r²SCAN+rVV10 run on clean AlN(101̄0) surface, Cl atom (bonded to Al of the surface) of reacted Cl2 (split into Cl (on Al) and Cl (on N)), adsorbed at an areal density of 1.08/nm² (remark: other products may be lower) finished: chlorine–aluminum bond distance to the surface = 2.12 Å, height above the topmost non-hydrogen atom of the adsorbate-free surface = 2.2 Å
r²SCAN+rVV10 run on a-HfO₂ with F coverage of 6.7 nm⁻², Cl atom (bonded to Al) of intact adsorbed AlCl3, adsorbed at an areal density of 0.84/nm² (remark: one small patch, and a learned potential made the glass; the surface is metastable, as it has a lower form) finished: Cl–Al bond length = 2.08 Å, height above the topmost non-hydrogen atom of the adsorbate-free surface = 0.5 Å